Q: What does harmonic transition-state theory on rev-vdW-DF2 give for the reaction MoBr* → Mo* + Br* on Si-terminated tetragonal MoSi2(112) precovered with 7.3 Si per nm² (A = 1.24 nm²) (remark: this method missed its lab check on clean surfaces' barriers; the surface itself rearranges; the layer rearranges into a lower form than its reference; the search may have missed a lower arrangement of the layer; only an estimate, as no saddle converged)?
A: The log10 k_b (s⁻¹ per site, unit coverages) at 300 °C is 10.3.

Q: What does harmonic transition-state theory on r2SCAN+rVV10//rev-vdW-DF2 give for the reaction Al(CH3)2(Cp)* → Al(CH3)(Cp)* + CH3* on Al-terminated θ-CuAl2(001) (remark: the same calculation in rev-vdW-DF2 missed its lab check on barriers; a bond is so stretched that an adsorbate may be little more than its pieces)?
A: The log10 k_b (s⁻¹ per site, unit coverages) at 300 °C is 9.7.

Q: What does harmonic transition-state theory on r2SCAN+rVV10//rev-vdW-DF2 give for *TaCl₄ → *TaCl₃ + *Cl on Al₃Ta(110) (Al-terminated) (remark: the same calculation in rev-vdW-DF2 missed its lab check on barriers)?
A: The log10 k_b (s⁻¹ per site, unit coverages) at 300 °C is 8.7.

Task: estimate the harmonic transition-state theory on RPBE//rev-vdW-DF2 result for the reaction ScI3* → ScI2* + I* on Sc/Si-terminated ScSi(010) (axes c < a < b) (remark: the program warned about an electronic state).
Answer: log10 k_b (s⁻¹ per site, unit coverages) at 300 °C 9.0

Q: What does harmonic transition-state theory on RPBE//rev-vdW-DF2 give for H loss from SiH₄* to give SiH₃* and H* on Si-terminated C49-TiSi₂(021) (a axis shortest, b axis longest)?
A: The log10 k_b (s⁻¹ per site, unit coverages) at 300 °C is 3.3 and the log₁₀ of the surface reaction probability per collision from the gas phase at 300 °C is -6.4.

Task: estimate the harmonic transition-state theory on optB88-vdW//rev-vdW-DF2 result for the reaction [CH3][N]1[Si]2[N]([CH3])[C]12[CH3]* → cyclo[C(CH3)(NCH3)N(CH3)Si]* on Ru(10-11) (remark: the same calculation in rev-vdW-DF2 missed its lab check on barriers; a pose with a barely broken bond is lower; further bonds break past the saddle).
Answer: log10 of the reverse rate constant in s⁻¹ at 300 °C 9.8

Task: estimate the harmonic transition-state theory on r2SCAN+rVV10//rev-vdW-DF2 result for the WOCl₄ + SiH₃ → WOCl₃ + SiH₃Cl reaction with all species adsorbed on the Si-terminated (112) surface of the tetragonal phase of WSi₂ (remark: the same calculation in rev-vdW-DF2 missed its lab check on barriers; the surface itself rearranges; further bonds break past the saddle).
Answer: log10 k_b (s⁻¹ per site, unit coverages) at 300 °C 2.0

Q: What does harmonic transition-state theory on RPBE//rev-vdW-DF2 give for the reaction Al(CH3CH(CH2)CH3)2(Cp)* → Al(CH3CH(CH2)CH3)(Cp)* + CH3CH(CH2)CH3* on Al-terminated RuAl(100)?
A: The log10 k_b (s⁻¹ per site, unit coverages) at 300 °C is 4.3 and the log₁₀ of the surface reaction probability per collision from the gas phase at 300 °C is -14.6.